α-cristobalite SiO2(101) with 2.4 OSiMe3 and 2.4 OH per nm², surface C atom (bonded to 3 H, and to N of the adsorbate; 1.6 Å below the adsorbate-free surface's top heavy atom) beside reacted NF3 (split into CH3F2N (with CH3 from the slab, with no bond to the surface) and F (on Si)), coverage 0.61 per nm²; r²SCAN on r²SCAN+rVV10 geometries (remark: one of several forms of this termination; other products may be lower); ground-state Bader charge of C 0.27 e; QTAIM charge of C in the presence of the core hole, including the hole's charge -0.80 e